Q: What does r2SCAN give for a NbCr₂/GaN(000-1) Schottky junction?
A: The specific interface energy γ_i is 1.45 J/m2.

Q: What does r2SCAN give for a Zr₂Rh/4H-SiC(0001) Schottky junction?
A: The specific interface energy γ_i is 0.69 J/m2.

Task: estimate the r2SCAN result for Zr2Rh on Si(110).
Answer: specific interface energy γ_i -0.41 J/m2

Q: What does r2SCAN give for an ErPt₃/AlGaAs₂(001) Schottky junction?
A: The specific interface energy γ_i is 0.60 J/m2.